Computed values

Compound; System; Method; Remark; Result
unsupported (0001) nanosheet of 2 cation layers taken from the wurtzite polymorph of ZnO (P6_3mc); bare, faces named by its polarization as cut; PBEsol on r2SCAN+rVV10 geometries; "not checked against measurements; the film left that phase as it relaxed, and what it became depends on the search"; "surface excess energy per unit area relative to the parent crystal, averaged over both sides 0.695 J/m^2; total energy with respect to the bulk wurtzite structure (space group P63mc) 392.0 meV per cation; electron potential energy in vacuum outside the positive polar surface minus that outside the negative one -0.02 eV"
unsupported (111) nanosheet comprising 5 cationic layers of orthorhombic Pca21-ZrO2; polarization along c, 2 F⁻ adsorbed on the positive surface and 2 O replaced by F on the negative surface per 46 Å² cell; r2SCAN+rVV10; "not checked against measurements; includes the effect of the field from its faces' net charge"; "excess energy normalised to surface area, averaged over both sides, taking the crystal and free HF and H2O at 0 K as zero 0.498 J/m^2; total energy referenced to the monoclinic (P21/c) bulk crystal and isolated HF and H2O at T = 0 K 177.1 meV per cation; energy change relative to the clean slab per surface charge pair added, with HF uptake and H2O release (negative if favourable) -3.115 eV"
unsupported (0001) nanosheet of 5 cation layers taken from the wurtzite polymorph of AlN (P6_3mc); bare, faces named by its polarization as cut; r2SCAN on r2SCAN+rVV10 geometries; "not checked against measurements; the film left that phase as it relaxed, and what it became depends on the search"; "surface excess energy per unit area relative to the parent crystal, averaged over both sides 2.733 J/m^2; total energy with respect to the bulk wurtzite structure (space group P63mc) 568.5 meV per cation; electron potential energy in vacuum outside the positive polar surface minus that outside the negative one -0.04 eV"
unsupported 2-cation-layer Hf0.5Zr0.5O2 (100) slab cleaved from the centrosymmetric orthorhombic Pbcn phase; clean slab, Hf and Zr on alternating planes, indexed to a 4.9 × 5.7 × 5.2 Å bulk cell; LDA on r2SCAN+rVV10 geometries; "not checked against measurements; the film left that phase as it relaxed, and what it became depends on the search"; "surface excess energy per unit area relative to the parent crystal, averaged over both sides 1.431 J/m^2; ΔE vs. bulk monoclinic (P21/c) 1519.0 meV per cation; vacuum-level difference ΔE_vac between the two sides (absolute value) 0.00 eV"
unsupported (0001) nanosheet of 7 cation layers taken from the wurtzite polymorph of GaN (P6_3mc); before adsorption; LDA on r2SCAN+rVV10 geometries; "not checked against measurements; unsure, as the film's gap is nearly or fully closed in r2SCAN+rVV10; includes the effect of the field from its faces' net charge"; "surface excess energy per unit area relative to the parent crystal, averaged over both sides 3.244 J/m^2; total energy with respect to the bulk wurtzite structure (space group P63mc) 508.0 meV per cation"
slab model of the tetragonal HfO2 (001) surface (P42/nmc, free-standing, 6 cation layers); nitrogen incorporated at both surfaces, 1 × (2 N replacing 3 O) per side in each 25 Å² surface cell, axes of the 3.6 × 3.6 × 5.2 Å cell; LDA on r2SCAN+rVV10 geometries; "not checked against measurements; the film left that phase as it relaxed, and what it became depends on the search"; "excess energy normalised to surface area, averaged over both sides, taking the crystal and free NH3 and H2O at 0 K as zero 4.907 J/m^2; total energy referenced to the monoclinic (P21/c) bulk crystal and isolated NH3 and H2O at T = 0 K 1412.2 meV per cation; energy to replace 3 O of the bare film with 2 N, using NH3 and producing H2O (negative if favored) 5.012 eV; vacuum-level difference ΔE_vac between the two sides (absolute value) 0.00 eV"
free-standing (10-11) film of 2 cation layers cut from hexagonal (P-3m1) La2O3; indexing cell: 3.9 × 3.9 × 6.1 Å, adsorbates: none; one-shot HSE06 on r2SCAN+rVV10 orbitals and geometries; "not checked against measurements; the film left that phase as it relaxed, and what it became depends on the search"; "surface excess energy per unit area relative to the parent crystal, averaged over both sides 0.644 J/m^2; energy relative to the bulk hexagonal (P-3m1) phase 549.4 meV per cation"